tetragonal Sc2MgZr (space group P4/mmm), (101)-oriented surface, a half-occupied layer of Zr termination above Sc
functional: r2SCAN
outer atoms move out from slab middle (Zr): -0.32 Å

tetragonal ordered CdSe0.5S0.5 (space group P-4m2), interstitial S
functional: HSE06
transition level above valence band (+2/+1): 0.07 eV
transition level below conduction band (+2/+1): 1.69 eV
transition level above valence band (+1/0): 0.48 eV
transition level below conduction band (+1/0): 1.28 eV

rhombohedral YSc3(BO3)4 (space group R32), (10-11)-oriented surface, O termination above O and B, from the bulk band edges
functional: HSE06
electron affinity: 1.66 eV

monoclinic Ga2O3, C-Li pair (C_{O}–Li_{Ga})
functional: HSE06
remark: C_O–Li_Ga(0) has rearranged away from the named sites
metastable transition level above valence band (+1/0): 3.36 eV
metastable transition level below conduction band (+1/0): 0.83 eV